1. HfZr2Pt4As4 (Pm, #6): r²SCAN formation energy per atom -0.91 eV/atom
2. TiFe2Cd (P4/mmm): r²SCAN+rVV10 (remark: doubtful) formation energy per atom 0.09 eV/atom
3. Heusler VCo2Sn: GGA-PBEsol formation energy per atom -0.11 eV/atom
4. Sb4SeS2 (R-3m, #166): LDA (remark: doubtful: it includes the strain energy of another functional's geometry) formation energy per atom -0.17 eV/atom
5. TeOBr4 (I4/m, #87): optPBE-vdW formation energy per atom -0.47 eV/atom
6. RuAu4Cu3 (Pmmm, #47): r²SCAN formation energy per atom 0.12 eV/atom
7. Sc3ZrIr2Rh2 (P4mm, #99): GGA-PBEsol formation energy per atom -0.95 eV/atom
8. Zn7HgSe7Te (P3m1, #156): GGA-PBEsol formation energy per atom -0.55 eV/atom
9. η-AuSn4 (Ccce), started as Aea2: GGA-PBEsol formation energy per atom -0.13 eV/atom; vs expt.: AuSn4 (phase not stated): formation enthalpy = -9.25 kcal/mol (298.15 K)
10. Ca2CoCuN2 (Pmmm, #47): vdW-DF2 (remark: doubtful: it includes the strain energy of another functional's geometry) formation energy per atom -0.75 eV/atom
11. Ca2AgPd3Al4 (P-4m2, #115): PET-OMAD-S (machine-learned potential) formation energy per atom -0.64 eV/atom
12. Hf2Sn2S5Se3 (P3m1, #156): r²SCAN (remark: doubtful: it includes the strain energy of another functional's geometry) formation energy per atom -1.09 eV/atom
13. Cd2SnS3 (C2/c): GGA-PBEsol formation energy per atom -0.53 eV/atom
14. PdPt4Ni3 (I4/mmm, #139): BEEF-vdW formation energy per atom -0.07 eV/atom
15. Au6PNbS8 (P-4m2, #115): r²SCAN formation energy per atom -0.13 eV/atom
16. RuAl2 (Cmcm): RPA@r²SCAN formation energy per atom -0.63 eV/atom